DFT results

Q: What does transition-state theory on RPBE//r²SCAN+rVV10 give for the etch step (*Si)2(*SiH)Si(OH) + H2O(g) + H2O(g) → (*Si)(*SiH)Si(OH)2 + *SiH + H2O(g) (H2O breaking the Si-Si back bond, with a second H2O as the proton's relay) on Si(100)-(2×1), with one OH and one H on each dimer, and every OH on the same side of the row (1.18 nm² cell) (remark: r2SCAN+rVV10 missed its lab check on barriers; a higher saddle may lie on the way)?
A: The log10 of the rate constant of crossing the barrier in s⁻¹ (from the adsorbed state, 25 °C) is -20.0, the log10 of the rate constant of crossing the barrier in s⁻¹ (from the adsorbed state, 250 °C) is -6.4 and the log10 of the rate constant of crossing the barrier in s⁻¹ (from the adsorbed state, 600 °C) is 0.8.